Relaxed structures from a DFT study of HBr adsorbed on Cu(100), with half a layer of Cl in fourfold hollows (c(2×2))

They can include metastable forms and reference structures, such as a clean host or a free molecule. Learned potentials proposed many of the starting structures, and made any amorphous part.

A slab (BrCl8Cu64H), relaxed in r2SCAN+rVV10 with the first 32 atoms held:
74
Lattice="10.07 0 0 0 10.07 0 0 0 24" pbc="T T F"
Cu 1.259 1.259 5
Cu 3.776 1.259 5
Cu 6.294 1.259 5
Cu 8.811 1.259 5
Cu 1.259 3.776 5
Cu 3.776 3.776 5
Cu 6.294 3.776 5
Cu 8.811 3.776 5
Cu 1.259 6.294 5
Cu 3.776 6.294 5
Cu 6.294 6.294 5
Cu 8.811 6.294 5
Cu 1.259 8.811 5
Cu 3.776 8.811 5
Cu 6.294 8.811 5
Cu 8.811 8.811 5
Cu 0 0 6.78
Cu 2.518 0 6.78
Cu 5.035 0 6.78
Cu 7.553 0 6.78
Cu 0 2.518 6.78
Cu 2.518 2.518 6.78
Cu 5.035 2.518 6.78
Cu 7.553 2.518 6.78
Cu 0 5.035 6.78
Cu 2.518 5.035 6.78
Cu 5.035 5.035 6.78
Cu 7.553 5.035 6.78
Cu 0 7.553 6.78
Cu 2.518 7.553 6.78
Cu 5.035 7.553 6.78
Cu 7.553 7.553 6.78
Cu 1.259 1.26 8.584
Cu 3.776 1.259 8.568
Cu 6.294 1.259 8.587
Cu 8.812 1.259 8.568
Cu 1.259 3.777 8.568
Cu 3.776 3.777 8.584
Cu 6.294 3.776 8.569
Cu 8.812 3.777 8.584
Cu 1.259 6.295 8.584
Cu 3.777 6.294 8.569
Cu 6.294 6.293 8.582
Cu 8.811 6.294 8.569
Cu 1.259 8.812 8.569
Cu 3.775 8.81 8.583
Cu 6.294 8.812 8.568
Cu 8.813 8.81 8.583
Cu 0.001 0.001 10.367
Cu 2.517 0.001 10.367
Cu 5.034 -0.001 10.363
Cu 7.554 -0.001 10.364
Cu 0 2.518 10.367
Cu 2.518 2.518 10.367
Cu 5.035 2.517 10.367
Cu 7.552 2.517 10.367
Cu 0 5.036 10.366
Cu 2.518 5.036 10.366
Cu 5.036 5.034 10.369
Cu 7.552 5.034 10.369
Cu 0 7.554 10.367
Cu 2.518 7.554 10.367
Cu 5.035 7.552 10.366
Cu 7.553 7.553 10.366
Cl 1.259 1.26 12.018
Cl 6.294 1.259 12.042
Cl 3.774 3.775 12.016
Cl 8.815 3.775 12.015
Cl 1.259 6.297 12.016
Cl 6.294 6.303 12.008
Cl 3.779 8.817 12.017
Cl 8.81 8.818 12.017
H 6.292 2.891 13.97
Br 6.291 3.868 15.006

A slab (BrCl8Cu64H), relaxed in r2SCAN+rVV10 with the first 32 atoms held:
74
Lattice="10.07 0 0 0 10.07 0 0 0 24" pbc="T T F"
Cu 1.259 1.259 5
Cu 3.776 1.259 5
Cu 6.294 1.259 5
Cu 8.811 1.259 5
Cu 1.259 3.776 5
Cu 3.776 3.776 5
Cu 6.294 3.776 5
Cu 8.811 3.776 5
Cu 1.259 6.294 5
Cu 3.776 6.294 5
Cu 6.294 6.294 5
Cu 8.811 6.294 5
Cu 1.259 8.811 5
Cu 3.776 8.811 5
Cu 6.294 8.811 5
Cu 8.811 8.811 5
Cu 0 0 6.78
Cu 2.518 0 6.78
Cu 5.035 0 6.78
Cu 7.553 0 6.78
Cu 0 2.518 6.78
Cu 2.518 2.518 6.78
Cu 5.035 2.518 6.78
Cu 7.553 2.518 6.78
Cu 0 5.035 6.78
Cu 2.518 5.035 6.78
Cu 5.035 5.035 6.78
Cu 7.553 5.035 6.78
Cu 0 7.553 6.78
Cu 2.518 7.553 6.78
Cu 5.035 7.553 6.78
Cu 7.553 7.553 6.78
Cu 1.258 1.258 8.582
Cu 3.777 1.259 8.568
Cu 6.295 1.259 8.583
Cu 8.811 1.259 8.569
Cu 1.259 3.776 8.568
Cu 3.776 3.776 8.587
Cu 6.294 3.777 8.569
Cu 8.81 3.776 8.583
Cu 1.258 6.295 8.582
Cu 3.777 6.294 8.568
Cu 6.295 6.294 8.583
Cu 8.811 6.294 8.569
Cu 1.26 8.811 8.569
Cu 3.777 8.812 8.584
Cu 6.294 8.812 8.568
Cu 8.812 8.812 8.584
Cu 0.001 0.001 10.367
Cu 2.519 0 10.366
Cu 5.036 0.001 10.367
Cu 7.553 0.001 10.366
Cu 0 2.518 10.366
Cu 2.517 2.516 10.364
Cu 5.034 2.518 10.367
Cu 7.552 2.518 10.369
Cu 0.001 5.035 10.365
Cu 2.517 5.036 10.364
Cu 5.035 5.035 10.367
Cu 7.552 5.035 10.368
Cu 0.001 7.552 10.367
Cu 2.519 7.553 10.366
Cu 5.036 7.553 10.366
Cu 7.554 7.553 10.366
Cl 1.264 1.261 12.016
Cl 6.292 1.257 12.014
Cl 3.777 3.776 12.041
Cl 8.821 3.776 12.008
Cl 1.265 6.292 12.017
Cl 6.293 6.298 12.016
Cl 3.777 8.811 12.017
Cl 8.814 8.812 12.015
H 5.406 3.793 13.97
Br 6.386 3.766 15.003

A slab (BrCl8Cu64H), relaxed in r2SCAN+rVV10 with the first 32 atoms held:
74
Lattice="10.07 0 0 0 10.07 0 0 0 24" pbc="T T F"
Cu 1.259 1.259 5
Cu 3.776 1.259 5
Cu 6.294 1.259 5
Cu 8.811 1.259 5
Cu 1.259 3.776 5
Cu 3.776 3.776 5
Cu 6.294 3.776 5
Cu 8.811 3.776 5
Cu 1.259 6.294 5
Cu 3.776 6.294 5
Cu 6.294 6.294 5
Cu 8.811 6.294 5
Cu 1.259 8.811 5
Cu 3.776 8.811 5
Cu 6.294 8.811 5
Cu 8.811 8.811 5
Cu 0 0 6.78
Cu 2.518 0 6.78
Cu 5.035 0 6.78
Cu 7.553 0 6.78
Cu 0 2.518 6.78
Cu 2.518 2.518 6.78
Cu 5.035 2.518 6.78
Cu 7.553 2.518 6.78
Cu 0 5.035 6.78
Cu 2.518 5.035 6.78
Cu 5.035 5.035 6.78
Cu 7.553 5.035 6.78
Cu 0 7.553 6.78
Cu 2.518 7.553 6.78
Cu 5.035 7.553 6.78
Cu 7.553 7.553 6.78
Cu 1.259 1.258 8.583
Cu 3.777 1.259 8.568
Cu 6.294 1.259 8.583
Cu 8.811 1.259 8.568
Cu 1.259 3.776 8.569
Cu 3.776 3.776 8.585
Cu 6.294 3.777 8.568
Cu 8.812 3.776 8.584
Cu 1.259 6.294 8.582
Cu 3.777 6.294 8.569
Cu 6.294 6.295 8.585
Cu 8.811 6.294 8.568
Cu 1.259 8.811 8.568
Cu 3.776 8.811 8.582
Cu 6.294 8.811 8.569
Cu 8.812 8.812 8.583
Cu 0 0 10.366
Cu 2.518 0 10.365
Cu 5.036 0 10.366
Cu 7.553 0.001 10.366
Cu 0 2.517 10.366
Cu 2.517 2.518 10.365
Cu 5.035 2.517 10.366
Cu 7.552 2.518 10.366
Cu 0 5.034 10.365
Cu 2.518 5.036 10.367
Cu 5.035 5.035 10.365
Cu 7.553 5.036 10.366
Cu -0.001 7.553 10.366
Cu 2.518 7.552 10.367
Cu 5.035 7.552 10.367
Cu 7.552 7.553 10.365
Cl 1.26 1.261 12.016
Cl 6.295 1.26 12.019
Cl 3.782 3.775 12.025
Cl 8.81 3.775 12.019
Cl 1.25 6.292 12.008
Cl 6.296 6.288 12.028
Cl 3.777 8.818 12.009
Cl 8.808 8.811 12.017
H 4.666 5.554 14.308
Br 3.721 6.326 15.034

A slab (BrCl8Cu64H), relaxed in rev-vdW-DF2 with the first 32 atoms held:
74
Lattice="10.204 0 0 0 10.204 0 0 0 24.3192" pbc="T T F"
Cu 1.276 1.276 5.066
Cu 3.826 1.276 5.066
Cu 6.378 1.276 5.066
Cu 8.928 1.276 5.066
Cu 1.276 3.826 5.066
Cu 3.826 3.826 5.066
Cu 6.378 3.826 5.066
Cu 8.928 3.826 5.066
Cu 1.276 6.378 5.066
Cu 3.826 6.378 5.066
Cu 6.378 6.378 5.066
Cu 8.928 6.378 5.066
Cu 1.276 8.928 5.066
Cu 3.826 8.928 5.066
Cu 6.378 8.928 5.066
Cu 8.928 8.928 5.066
Cu 0 0 6.87
Cu 2.551 0 6.87
Cu 5.102 0 6.87
Cu 7.653 0 6.87
Cu 0 2.551 6.87
Cu 2.551 2.551 6.87
Cu 5.102 2.551 6.87
Cu 7.653 2.551 6.87
Cu 0 5.102 6.87
Cu 2.551 5.102 6.87
Cu 5.102 5.102 6.87
Cu 7.653 5.102 6.87
Cu 0 7.653 6.87
Cu 2.551 7.653 6.87
Cu 5.102 7.653 6.87
Cu 7.653 7.653 6.87
Cu 1.276 1.276 8.693
Cu 3.827 1.276 8.679
Cu 6.378 1.275 8.692
Cu 8.928 1.276 8.679
Cu 1.276 3.828 8.679
Cu 3.825 3.825 8.692
Cu 6.378 3.827 8.678
Cu 8.93 3.825 8.692
Cu 1.276 6.378 8.693
Cu 3.827 6.378 8.679
Cu 6.378 6.377 8.697
Cu 8.929 6.378 8.679
Cu 1.276 8.929 8.678
Cu 3.827 8.93 8.693
Cu 6.378 8.928 8.68
Cu 8.929 8.93 8.693
Cu 0.001 0.002 10.492
Cu 2.551 0.002 10.492
Cu 5.103 -0.001 10.495
Cu 7.653 -0.001 10.495
Cu 0 2.553 10.494
Cu 2.552 2.553 10.494
Cu 5.102 2.551 10.493
Cu 7.653 2.551 10.493
Cu 0.001 5.103 10.493
Cu 2.551 5.103 10.493
Cu 5.101 5.101 10.49
Cu 7.654 5.101 10.49
Cu 0 7.654 10.493
Cu 2.551 7.654 10.493
Cu 5.102 7.652 10.494
Cu 7.653 7.652 10.494
Cl 6.378 1.286 12.149
Cl 1.276 1.282 12.157
Cl 3.83 3.834 12.158
Cl 8.925 3.834 12.158
Cl 1.276 6.378 12.159
Cl 6.378 6.382 12.185
Cl 3.819 8.929 12.153
Cl 8.936 8.929 12.154
H 6.377 7.927 14.19
Br 6.376 8.978 15.172

A slab (BrCl8Cu64H), relaxed in vdW-DF2 with the first 32 atoms held:
74
Lattice="10.6168 0 0 0 10.6168 0 0 0 25.3032" pbc="T T F"
Cu 1.327 1.327 5.271
Cu 3.981 1.327 5.271
Cu 6.636 1.327 5.271
Cu 9.289 1.327 5.271
Cu 1.327 3.981 5.271
Cu 3.981 3.981 5.271
Cu 6.636 3.981 5.271
Cu 9.289 3.981 5.271
Cu 1.327 6.636 5.271
Cu 3.981 6.636 5.271
Cu 6.636 6.636 5.271
Cu 9.289 6.636 5.271
Cu 1.327 9.289 5.271
Cu 3.981 9.289 5.271
Cu 6.636 9.289 5.271
Cu 9.289 9.289 5.271
Cu 0 0 7.148
Cu 2.655 0 7.148
Cu 5.308 0 7.148
Cu 7.963 0 7.148
Cu 0 2.655 7.148
Cu 2.655 2.655 7.148
Cu 5.308 2.655 7.148
Cu 7.963 2.655 7.148
Cu 0 5.308 7.148
Cu 2.655 5.308 7.148
Cu 5.308 5.308 7.148
Cu 7.963 5.308 7.148
Cu 0 7.963 7.148
Cu 2.655 7.963 7.148
Cu 5.308 7.963 7.148
Cu 7.963 7.963 7.148
Cu 1.327 1.325 9.041
Cu 3.985 1.329 9.041
Cu 6.635 1.323 9.041
Cu 9.292 1.329 9.04
Cu 1.33 3.986 9.04
Cu 3.978 3.977 9.041
Cu 6.638 3.983 9.039
Cu 9.292 3.977 9.041
Cu 1.326 6.636 9.044
Cu 3.983 6.639 9.04
Cu 6.635 6.632 9.046
Cu 9.293 6.639 9.04
Cu 1.33 9.292 9.04
Cu 3.981 9.288 9.042
Cu 6.638 9.292 9.041
Cu 9.288 9.288 9.042
Cu 0.012 0.013 10.899
Cu 2.651 0.006 10.907
Cu 5.322 0.006 10.904
Cu 2.667 2.666 10.901
Cu 5.307 2.652 10.909
Cu 7.976 2.663 10.899
Cu 10.613 2.659 10.909
Cu 0.012 5.32 10.902
Cu 2.654 5.309 10.91
Cu 5.319 5.316 10.895
Cu 7.96 5.309 10.903
Cu -0.001 7.964 10.911
Cu 2.667 7.974 10.904
Cu 5.307 7.962 10.908
Cu 7.973 7.97 10.901
Cu 7.962 10.613 10.911
Cl 1.375 1.441 12.649
Cl 6.707 1.413 12.637
Cl 9.328 4.092 12.65
Cl 4.012 9.389 12.645
Cl 9.378 9.365 12.646
Cl 4.065 4.066 12.65
Cl 1.401 6.702 12.651
Cl 6.686 6.747 12.678
H 6.702 8.361 14.768
Br 6.697 9.496 15.654
